Calculated properties

Within ωB97M-V//ωB97X-D3(BJ), the vapor-phase exchange reaction [Ta(N(CH3)2)5] + Si2H6 → [TaH(N(CH3)2)4] + CH3N(CH3)SiH2SiH3 is found to have an Eckart-barrier tunneling enhancement factor at the highest saddle point at 100 °C of 1, an Eckart-barrier tunneling enhancement factor at the highest saddle point at 200 °C of 1, an Eckart-barrier tunneling enhancement factor at the highest saddle point at 300 °C of 1 and an Eckart-barrier tunneling enhancement factor at the highest saddle point at 400 °C of 1.

the aqueous cleavage of the Ti-N bond of Ti(OH)3-NH2 (a cluster model of the oxidised surface of a nitride of Ti) by H2O2 (keeping its O-O bond) (3 further explicit waters, etchant at 1 mol/L, a path on which the metal first binds the new group) was studied in PBE0-D3(BJ)/SMD//B3LYP-D4 (remark: this method missed its lab check; includes the metal's uptake of water; the metal may hold too few waters), where its ΔG_RC relative to isolated reactants (T = 25 °C) equals -1.4 kJ mol⁻¹, its relative free energy ΔG of IM1 at 25 °C (bond still intact, new ligand other than water at the metal centre, separated reactants taken as zero) equals -1.0 kJ mol⁻¹, its Gibbs energy ΔG at 25 °C of transition state 2 (2 hydrogen transfers) referenced to infinitely separated reactants equals 19.0 kJ mol⁻¹ and its free energy of the Ti–N bond-breaking transition state TS4 relative to the isolated reactants at 25 °C equals -8.8 kJ mol⁻¹.

Within hybrid DFT (HSE06), a Li interstitial defect (Li_i) in Zn7MgSe8 (F-43m) (ordered alloy, elemental reference states for all atomic chemical potentials) (remark: a lower state may be missing; not checked against measurements) is found to have a ΔH_f (E_F = E_VBM + E_g/2) of -1.14 eV, a stable charge state q at midgap E_F of 1 e and a formation energy E_f of the defect with charge +1 for a Fermi level at the top of the valence band of -2.39 eV.

Within RPBE, grain-boundary diffusion of Al along the (10-11)[1-210] symmetric tilt boundary of hcp Ru (remark: the same calculation in r2SCAN missed its lab check) is found to have an activation energy for migration of the Al–vacancy pair on Ru sites along [1-210] of 1.75 eV and an activation energy for migration of the Al–vacancy pair on Ru sites along [10-1-2] of 2.33 eV.